Simulation summary

Within HSE06, triclinic Ba₁₂MnRu₃O₂₈ (space group P1) is found to have a calculated E_gap of 0.4 eV.

Within PBEsol, VNiB (space group Pnma) is found to have a D_calc of 7.16 g cm⁻³, a formation energy with respect to competing phases of 34 meV atom⁻¹ and a DOS(EF) of 0.23 per eV per atom.

Within an optimally tuned hybrid (PBE-based), orthorhombic Cs₂AgNbS₄ (space group Fddd) is found to have a SR exact-exchange weight from optimal tuning of 26.4 % and a quadratic spread of the Wannier function used to tune the functional of 2.58 Å².

Within r2SCAN+D3, a (010)-oriented surface of alpha-Bi₂O₃ is found to have a semilocal IP of 5.19 eV and an EA (semi-local DFT) of 2.49 eV.

rhombohedral In₂BiTe (space group R-3m) was studied in r²SCAN, where its V/N equals 30 Å³ per atom.

triclinic TlCu₇In₈S₁₆ (space group P1) (treated as non-magnetic) was studied in r2SCANh, where its formation energy from the elements equals -0.6 eV per atom.

Within r²SCAN, CaPtCuZn4 (space group Cmmm) is found to have a formation energy from the elements of -0.4 eV per atom.

Experiment gives LaMg2 (Fd-3m) a density of 3.677 g/cm³. Within r²SCAN, hexagonal LaMg₂ (space group P6₃/mmc) is found to have a D_calc of 3.67 g cm⁻³, a formation energy with respect to competing phases of 13 meV atom⁻¹, an E_coh per atom of 2.59 eV per atom and a DOS(EF) of 0.96 per eV per atom.

Within HSE06, monoclinic GeTeSe (space group P2₁/m) is found to have a calculated E_gap of 0.0 eV.

A (001)-oriented surface of tetragonal Zr₃Tc₂Al (space group P4/mmm) was studied in r²SCAN, where its r²SCAN adsorption energy of F equals -2.621 eV.

Within r²SCAN, a (01-12)-oriented surface of rhombohedral Mg₂IrCu₃ (space group R-3m) is found to have a work function φ of 4.1 eV.

Within derived from a search for surface states (r2SCAN), orthorhombic ZnGa₂GeN₄ (space group Pmn2₁) (remark: may differ on a face or cut of like energy) is found to have a semi-local surface gap normalised to the bulk value, Eg,surf/Eg,bulk of 94 %.

monoclinic Ag₂C₆H₃O₄SBr·H₂O (space group P2₁/c) was studied in HSE06, where its calculated minimum vertical gap between the valence and conduction bands equals 3.54 eV and its calculated band gap including spin-orbit coupling equals 3.53 eV.

Within r2SCAN+rVV10, trigonal RbNa₅Bi₂ (space group P3m1) is found to have a D_calc of 3.77 g cm⁻³, a formation energy with respect to competing phases of 27 meV atom⁻¹ and an E_coh per atom of 1.92 eV per atom.

cubic Ag₂Zn₂F₇ (space group Fd-3m) was studied in r²SCAN, where its V/N equals 13 Å³ per atom.

Within r²SCAN, elpasolite Cs₂NaInF₆ is found to have a hole polaron level above the VBM of 4.27 eV and a self-trapping energy of the hole polaron of 1.536 eV.

Mg3InN (space group Pm-3m) was studied in r2SCAN+rVV10, where its shear modulus equals 52 GPa and its Young's modulus E equals 127 GPa.

A (041)-oriented surface of orthorhombic Sr₃Pd₂Bi₃ (space group Cmcm) was studied in r²SCAN, where its work function φ equals 3.0 eV.

Within the study of adsorption in HSE06+D4 (starting from r2SCAN's structures), a (001)-oriented surface of černýite (Cu₂CdSnS₄) is found to have a HSE06+D4 adsorption energy of hydrogen of 1.00 eV, a HSE06+D4 adsorption energy of sulfur of 1.13 eV and a difference in adsorption energies ΔE_ads(H) − ΔE_ads(S) from D4-corrected HSE06 of -0.13 eV.

Ta_Se in orthorhombic Au₂(SeO₃)₂(SeO₄) (space group Cmc2₁) was studied in the study of a defect (r2SCAN+rVV10, against HSE06's band edges, with one trapped carrier's self-interaction removed), where its mid-gap defect formation energy in the most favourable chemical-potential limit equals 1.82 eV.

Neutral V_S in rhombohedral AlSiS (space group R-3m) was studied in r2SCAN with the RPA's correction, where its S vacancy formation energy with RPA correction equals 4.53 eV.

tetragonal Cs₃MnCl₅ (space group I4/mcm) was studied in r2SCAN+U+rVV10, where its K0 equals 16 GPa.

Within r²SCAN, TlSe-type InGaSe₂ is found to have a V/N of 26 Å³ per atom.

Within the study of doping limits (r2SCAN+rVV10, against HSE06's band edges), orthorhombic SrCaSi (space group Pnma) is found to have an n-type pinning energy below the CBM of -0.769 eV and a p-type Fermi-level pinning energy above the valence-band maximum of -0.28 eV.